| crystal | space group | functional | volume [Å³ per atom] |
|---|---|---|---|
| Ag2LuMg | P4/mmm | DFT-r2SCAN | 20.2 |